We ran r²SCAN on tetragonal LiPN$_2$ (space group #122) and found that its magnetization M is 0.00 μB per atom.